{"formula": "[Ce(C6H5O7)(H2O)6] = [Ce(C6H5O7)(OH)(H2O)4]⁻ + H2O + H⁺ in water", "case": "ligand, in any protonation state: citrate", "xc": "ωB97M-V/SMD//B3LYP-D4 with 12 explicit outer waters", "remark": "this method missed its lab check; the method's mean absolute error on like measurements is 1.6 log units", "acidity constant pK_a at 25 °C": 8.5, "standard Gibbs free energy of reaction at 25 °C [kJ/mol]": 48.3}
{"formula": "loss of H⁺ from [Pb(CH2N5)(H2O)4]⁺ to give [Pb(CH2N5)(OH)(H2O)3] in water", "case": "ligand, in any protonation state: 5-aminotetrazolate", "xc": "ωB97M-V/C-PCM//B3LYP-D4 with no outer waters and a literature proton hydration energy", "remark": "the same calculation in ωB97M-V/SMD missed its lab check", "acidity constant pK_a at 25 °C": 5.1}